Within r2SCAN with HSE06 band edges, an In vacancy in trigonal Ag2InGaO4 in P-3m1 (remark: further charges may be stable) is found to have an unpaired electron count at charge +1 of 0.00, an unpaired electron count at charge -2 of 1 and an unpaired electron count at charge -3 of 0.00.